First-principles data

Zr-site Na in amorphous Zr₄₁Si₁₁N₄₈, averaged over the different sites by DFT-r2SCAN (remark: not checked against measurements; a learned potential made the glass; other atoms move most in some hops; some hops don't start from their lowest state; sites were chosen for an easy hop of the host's atom) → Em (hop into adjacent Zr vacancy) 0.42 eV
Zr-site Sb in amorphous ZrB₂, averaged over the different sites by DFT-r2SCAN (remark: not checked against measurements; a learned potential made the glass; sites were chosen for an easy hop of the host's atom) → Em (hop into adjacent Zr vacancy) 1.01 eV